AlSb0.5625As0.4375/GaSb0.5625As0.4375 heterostructure on a (001) InP substrate / HSE06 with spin–orbit coupling / electron barrier from the first layer into the second: -0.333 eV / hole barrier from the first layer into the second: -0.454 eV / theoretical first layer's gap: 1.480 eV / theoretical second layer's gap: 0.693 eV
In0.0625Al0.4375Ga0.5N/GaN heterostructure on a (0001) GaN substrate / HSE06 with spin–orbit coupling / electron barrier from the first layer into the second: -0.318 eV / theoretical first layer's gap: 3.827 eV / theoretical second layer's gap: 3.223 eV